DFT results

OH-terminated α-cristobalite SiO2(101) bearing 4.9 single Si–OH groups per square nanometer, C atom (in a molecule with no bond to the surface; bonded to 3 C and Ru; one of 3 alike) of intact adsorbed (2,4-dimethylpentadienyl)(ethylcyclopentadienyl)ruthenium, surface coverage 0.61 nm⁻² / r2SCAN on r2SCAN+rVV10 geometries / atoms-in-molecules (AIM) charge on C in the ground state -0.15 e / Q_Bader of C (final state, incl. core-hole charge) -1.19 e / increase in the adsorbate's Bader electron population with the core hole (an overestimate of the charge transfer) 0.06 / difference between the highest and lowest initial-state C 1s shifts of like atoms 0.19 eV